Computed values

r²SCAN gives Co3WN5 (cobalt tungsten nitride) [Cm, #8] a calculated density of 7.49 g/cm3, a formation energy with respect to competing phases of 154 meV/atom, a crystal binding energy relative to isolated atoms of 5.13 eV/atom and a total density of states (TDOS) at E_F of 0.27 per eV per atom.
r²SCAN+U gives CuZn3Fe8O16 (copper zinc iron oxide) [P-4m2, #115] a calculated density of 5.31 g/cm3 and a formation energy with respect to competing phases of 28 meV/atom.
r²SCAN predicts that NaBa2BrO6 [Fm-3m] has a calculated density of 5.73 g/cm3, a formation energy with respect to competing phases of 61 meV/atom and a crystal binding energy relative to isolated atoms of 3.91 eV/atom.
r²SCAN+rVV10 predicts that zinc-blende MgTe has a calculated density of 3.78 g/cm3 and a crystal binding energy relative to isolated atoms of 3.19 eV/atom. In experiments on MgTe (phase not stated), the density is 3.86 g/cm³ and the cohesive energy is 2.86 eV per atom (heats of formation).
r²SCAN gives FeGa intermetallic [P4/mmm, #123] a calculated density of 8.10 g/cm3, a crystal binding energy relative to isolated atoms of 3.85 eV/atom and a total density of states (TDOS) at E_F of 0.206 per eV per atom.
r²SCAN+rVV10 gives BeAl2Ge2As4 [P-4, #81] a calculated density of 4.39 g/cm3, a formation energy with respect to competing phases of 21 meV/atom and a crystal binding energy relative to isolated atoms of 3.88 eV/atom.
LDA predicts that VPdAs (vanadium palladium arsenide) [P-62m, #189] has a calculated density of 8.96 g/cm3, a formation energy with respect to competing phases of 171 meV/atom and a total density of states (TDOS) at E_F of 0.98 per eV per atom.
r²SCAN+rVV10 predicts that AuSbTe3 [P-1, #2] has a calculated density of 8.07 g/cm3, a formation energy with respect to competing phases of 24 meV/atom, a crystal binding energy relative to isolated atoms of 2.90 eV/atom and a total density of states (TDOS) at E_F of 0.25 per eV per atom.